Computed values

Calculations on the complex formed by a lanthanum-for-zirconium substitution and an yttrium-for-hafnium substitution in HfZrO4 (Pc, #7) (alloy in an ordered configuration) with DFT-r2SCAN (remark: the host may rearrange around La_Zr–Y_Hf(+1)) yield a transition level above valence band (+1/0) of 0.06 eV.
With DFT-r2SCAN, we obtain for the (10-10) facet of BaPd3Cu2 (P6/mmm, #191) (Cu-terminated, with 2 Pd beneath and, on the other side, BaPd-terminated, with Cu beneath) a mean surface energy of 1.32 J/m² and a mean tensile surface stress averaged over directions of 1.0 N/m.
With DFT-r2SCAN, we obtain for a random alloy of Al2.5Bi1.5C3 (R-3m, #166) (remark: The cell didn't keep the structure that is given, since its atoms moved up to 2.0 Å from their sites and it was strained by 6%, so its values are those of a distorted form) a volume of 15.9 Å³/atom.
Calculations on a random alloy of Ga0.967B0.033P (P63mc, #186) with DFT-HSE06 yield a calculated band gap of 2.17 eV.
Calculations on the complex formed by an indium substitutional and a tellurium substitutional in Si with DFT-HSE06 (remark: shallow levels aren't counted) yield a highest stable charge of 1 e and a lowest stable charge of 0 e.
Calculations on the complex formed by a rhenium-for-tungsten substitution and a tungsten vacancy in 2H-WSe2 (P63/mmc, #194) with DFT-HSE06 yield a net spin moment (charge -2) of 1 μB.
Calculations on a dilute La solute in L12 Cu3Ag (Pm-3m, #221) with DFT-r2SCAN (remark: it replaces Ag; with a chemical potential of 0.0 eV for the replaced atom) yield a heat of solution from its element of 1.10 eV.
Calculations on a fluorine-for-sulfur substitution in SbPS4 (P-1, #2) (most favourable growth environment for this defect, position 2i, (x, y, z) = (0.24, 0.63, 0.66)) with r²SCAN+rVV10 with HSE06 band edges yield a formation energy with Fermi level at valence band top (charge +1) of -0.65 eV, a formation energy with Fermi level at valence band top (charge 0) of 1.27 eV and a formation energy with Fermi level at valence band top (charge -1) of 2.54 eV.
With r²SCAN+rVV10, we obtain for a random alloy of CdMgSe (88.6% Cd) (F-43m, #216) a mixing energy of 0.9 meV/atom, an interaction parameter of 0.018 eV per shared site, a density of 5.36 g/cm³ and a volume above Vegard's law of 0.0 %.
With r²SCAN+rVV10 with HSE06 band edges, we obtain for a lithium-for-cadmium substitution in Cd3ZnSe4 (P-43m, #215) (remark: further charges may be stable) a unpaired electrons (charge 0) of 1 and a unpaired electrons (charge -1) of 0.00.
Calculations on silicon at an interstitial site in cubic Sc2O3 with DFT-HSE06 (remark: further charges may be stable) yield a transition level above valence band (+4/+2) of 3.72 eV, a transition level below conduction band (+4/+2) of 1.99 eV, a transition level above valence band (+2/0) of 4.57 eV, a transition level below conduction band (+2/0) of 1.15 eV, a transition level above valence band (0/-2) of 5.08 eV and a transition level below conduction band (0/-2) of 0.63 eV.
Calculations on a zirconium-for-lanthanum substitution in LaCuTeS (P21/c, #14) (in the growth regime where the defect forms most readily) with r²SCAN with HSE06 band edges (remark: further charges may be stable) yield a formation energy with Fermi level in mid gap of 1.14 eV.
Calculations on a carbon-for-arsenic substitution in SrZnAsF (P4/nmm, #129) (in the growth regime where the defect forms most readily) with r²SCAN with HSE06 band edges (remark: further charges may be stable) yield a formation energy with Fermi level at valence band top (charge 0) of 3.02 eV and a formation energy with Fermi level at valence band top (charge -1) of 3.42 eV.
Calculations on the (102) facet of MnCoGa2 (P4/mmm, #123) (Ga-terminated, with MnCo beneath) with DFT-r2SCAN yield a tensile surface stress averaged over directions of 1.9 N/m.
Calculations on interstitial Ag in Ag6SiO4(SeO4) (I41/amd) (in equilibrium with the phases into which the crystal would decompose) with r²SCAN with HSE06 band edges yield a formation energy with Fermi level in mid gap of 1.29 eV.
With DFT-r2SCAN, we obtain for a neutral oxygen vacancy in SrAl2O4 (P63, #173) (Wyckoff position 6c at (0.09, 0.37, 0.51), O-rich limit) a unrelaxed formation energy of 6.88 eV and a change of net moment of 0.0 μB.